When PmDyV2O8 (I-4m2, tetragonal) is calculated with r²SCAN, the electron mass (in the ab plane) is 1.3 m_e and the electron mass (along c) is 0.98 m_e.
We ran r²SCAN on Cd2ZnO3 (Imm2, orthorhombic) and found that its electron mass (along b) is 0.078 m_e, its electron mass (along a) is 0.086 m_e and its electron mass (along c) is 0.086 m_e.
When KS6Br (P-1) is calculated with r²SCAN+rVV10, the electron mass (at 6° from a) is 0.55 m_e, the electron mass (at 16° from [111]) is 2.3 m_e and the electron mass (at 30° from b) is 5.5 m_e.
We ran r²SCAN+rVV10 on LiBe2AlTe4 (I-42m, tetragonal) and found that its electron mass (in the ab plane) is 0.55 m_e and its electron mass (along c) is 0.45 m_e.